Simulation summary

Crystal  Symmetry  Case  Theory  Remark  Result
Ta2TiC3  Immm  -  r2SCAN  -  density of states within about 0.2 eV of the Fermi level 0.291 states/eV per atom
copper indium gallium oxide Cu2InGaO4  #164  neutral O self-interstitial, 32-atom host supercell, chemical potentials taken from the elemental phases  LDA  doubtful: it includes the strain energy of another functional's geometry  formation energy -0.72 eV